First-principles data

HfZrO₄ (Pc), complex formed by scandium on the hafnium site and strontium on the hafnium site, polar orthorhombic phase, Hf and Zr in alternate (001) planes, charge -1, atom: O with 1 O at 1.49 Å, 1 Sc at 2.12 Å, 1 Zr at 2.16 Å and 1 Sr at 2.53 Å, 2.1 Å from the defect / r2SCAN meta-GGA / ground-state Bader charge of O -0.73 e / Δq_Bader(O) relative to the pristine bulk 0.59 e
Si dangling bond (backed by one Ge, one O and one Si) with Sb in place of the Si near the interface of SiO2 on Si0.5Ge0.5(001) strained to Si, 0.7 Å from interface 2 on the Si₀.₅Ge₀.₅ side / r2SCAN meta-GGA (remark: one site in one model; one charge is only metastable; the same calculation in HSE06 missed its lab check) / thermodynamic charge-state transition energy (0/-1) from the valence band top of Si₀.₅Ge₀.₅ 1.49 eV / thermodynamic charge-state transition energy (0/-2) from the valence band top of Si₀.₅Ge₀.₅ 1.22 eV / thermodynamic charge-state transition energy (-1/-2) from the valence band top of Si₀.₅Ge₀.₅ 0.95 eV
amorphous SiBCN with 8% H and one added Ru atom, charge state q = 0, arithmetic mean over cells / r2SCAN meta-GGA (remark: the glass is a bond-switching model; an electronic state is unsure) / Bader charge of Ru at the transition state of migration 0.13 e / glass strain energy at the top of the migration barrier 3.12 eV
α-SnO, complex formed by hydrogen in an interstitial position and hydrogen in an interstitial position, charge +2, C1 symmetry, local vibrational mode: the highest of 6, mainly a stretch of O-H / PBEsol at r2SCAN's lattice (remark: the structure may be metastable in r2SCAN) / harm. freq. 3231 cm^-1